According to r2SCAN+rVV10, the etch step H2O2(g) → H2O (near the surface, with no covalent bond to it) + O (on the site's own Si and its neighbour Si), with the surface's Si-Si parted (the first reaction of H2O2 near the Si-O back bond of (*O)(*Si)(*SiH)SiH; O inserted in one of its back bonds) on H-terminated Si(100)-(2×1) (one H per dimer atom) (cell area 1.18 nm²) has a zero-point contribution to the activation barrier measured from the adsorbed reactant of -0.06 eV, a zero-point energy correction to the TS energy with respect to the isolated reactants of -0.01 eV, a zero-point contribution to the adsorption energy of the reactant of 0.05 eV and a zero-point energy difference, product minus isolated reactants of 0.04 eV.
At the r2SCAN+rVV10 level, the etch step (*O)SnF3 + HCl(g) → *OH + SnClF3(g) (HCl breaking the last Sn-O back bond; once the site has reacted with 2 HF; Sn in place of the reacting Si atom; the site also has a dative bond to *OH) on (101) surface of α-cristobalite SiO2 with a single-silanol density of 4.9 nm⁻² (cell area 1.63 nm²) (remark: the saddle covers only part of the step) shows a zero-point contribution to the activation barrier measured from the adsorbed reactant of -0.04 eV and a zero-point energy correction to the TS energy with respect to the isolated reactants of 0.01 eV.